First-principles data

Compound, Space group, Case, Functional, Remark, Result, observed
orthorhombic LaOS, Cmce, "(110) face, film 8.1 angstroms in thickness", PET-MAD-S 1.6+D3(BJ) (machine-learned potential), -, surface energy 1.16 J/m², -
monoclinic TiCrTe₄ (titanium chromium telluride), C2/m, -, rev-vdW-DF2, -, volume 26.0 Å³ per atom, -
zinc-blende AsGa, F4̄3m, "(110) face, film 10.0 angstroms in thickness", r²SCAN, -, calculated smallest direct gap 1.468 eV, "bulk AsGa (cubic, F-43m): band gap 1.4 eV (298 K)"
monoclinic LiCrO₂ (lithium chromium oxide), C2/m, "Vac_O[0] defect, periodic cell with 32 atoms", r²SCAN, -, calculated widest gap near the Fermi level 1.917 eV; calculated gap between filled and empty levels 1.917 eV, -
rhombohedral InAl₃O₆ (indium aluminum oxide), R3, "Mg_In defect, 1 of 4 replaced", GGA-PBE, -, substitution energy -0.87 eV, -
tetragonal CdInGaSe₄ (cadmium indium gallium selenide), I4̄, "Pb_Ga defect, 1 of 5 replaced", DFT-LDA, doubtful: it includes the strain energy of another functional's geometry, substitution energy 1.61 eV, -
NaTaN2, R-3m, "(11-20) surface, 4.7 Å film", r²SCAN, -, mean distance to the nearest neighbour 2.126 Å; distance between the film's outermost nuclei 3.499 Å; shortest distance between two atoms 1.964 Å, -
trigonal MgZn₅O₆ (magnesium zinc oxide), P3m1, "N_O defect (site 3 of 6), x_N = 16.7%", HSE, -, calculated widest gap near the Fermi level 0.298 eV; calculated gap between filled and empty levels 0.000 eV; net spin moment of the cell 0.995 μB; largest spin moment on one atom 0.694 μB, -